Computed values

Formula; System; Functional; Density of states within about 0.2 eV of the Fermi level [states/eV per atom]
PdNb2Se6; two-dimensional structure; DFT-r2SCAN; 0.153